Task: estimate the DFT-r2SCAN result for Cu_Au (site 2 of 2) in Au2RhSc (#119) (1 in every 16 substituted).
Answer: lattice parameter along the a axis 4.068 Å, c-axis length 8.019 Å, mean dopant–neighbour distance over the 12 closest atoms 2.818 Å and relative change in volume per atom -0.853 %

Q: What does HISS give for KFrI2 (11-20) (#166) (thickness t = 13.0 Å)?
A: The calculated energy band gap is 4.52 eV.

Q: What does DFT-PBEsol give for Ni3FeMn8As4 (#215)?
A: The average volume per atom is 11.5 Å³/atom.

Task: estimate the DFT-HSE06 result for ZnHg3MgTe5 (11-20) (#160) (thickness t = 6.8 Å).
Answer: mean NN distance 2.731 Å, geometric slab thickness excluding atomic radii 5.073 Å and shortest interatomic distance 2.597 Å

Task: estimate the DFT-r2SCAN result for In_Mg (next to 8 Pt and 4 Zn) in ordered Mg0.75Zn0.25Pt (#12) (1 in every 12 substituted).
Answer: energy of substitution 0.82 eV

Task: estimate the AM05 result for AgVTiZr3 (#139) (remark: doubtful: it includes the strain energy of another functional's geometry).
Answer: enthalpy of formation 0.05 eV/atom

Q: What does DFT-r2SCAN give for RhCr (110) (#123) (thickness t = 11.1 Å)?
A: The magnetization M is 1.62 Bohr magnetons per atom.

Task: estimate the DFT-PBEsol result for YMg4Sr3 (#123).
Answer: electronic DOS in a window of about ±0.4 eV centered on the Fermi energy 0.910 states/eV per atom

Q: What does DFT-r2SCAN give for V3W4C2N5 (P3m1)?
A: The electronic DOS in a window of about ±0.4 eV centered on the Fermi energy is 0.301 states/eV per atom.

Q: What does r2SCAN+SOC give for Mg_Cu⁰ (site 3 of 3) in Cu3RhMg4 (#123) (32-atom supercell, referenced to the pure elements) (remark: doubtful: it includes the strain energy of another functional's geometry)?
A: The defect formation enthalpy ΔHf is 0.59 eV.

Task: estimate the DFT-r2SCAN result for Ga_B⁰ in GaIn2BAs4 (#25) (32 atoms per supercell).
Answer: average outward relaxation of the first-neighbor shell around the defect 0.291 Å and largest atomic shift in the host crystal 0.299 Å

Task: estimate the r2SCAN+SOC result for CsHSe (110) (#11) (thickness t = 10.8 Å) (remark: doubtful: it includes the strain energy of another functional's geometry).
Answer: surface energy per unit area 0.09 J/m2

Q: What does DFT-PBEsol give for cubic dizirconium carbide (001) (thickness t = 4.7 Å) (remark: doubtful: the gap is so narrow that the bands may be crossed or inverted)?
A: The calculated smallest valence-to-conduction band gap at the same k-point is 0.103 eV.

Task: estimate the PET-MAD-S 1.6 (machine-learned potential) result for Al4GaB3P8 (#8).
Answer: Voigt–Reuss–Hill shear modulus 67.90 GPa, E_Hill 165.5 GPa, Hill-averaged Poisson ratio 0.218 and empirical Vickers hardness estimate 10.25 GPa

Task: estimate the DFT-PBEsol result for AlAu2Sr2 (#43).
Answer: electronic DOS in a window of about ±0.2 eV centered on the Fermi energy 0.657 states/eV per atom, Voigt–Reuss–Hill shear modulus 16.42 GPa, E_Hill 44.32 GPa, Hill-averaged Poisson ratio 0.349, longitudinal wave velocity of the polycrystalline aggregate 3.045 km s⁻¹ and shear sound speed (polycrystalline) 1.464 km s⁻¹

Task: estimate the rVV10 result for scandium oxychloride (#59) (remark: doubtful).
Answer: electron band mass 1.85 m₀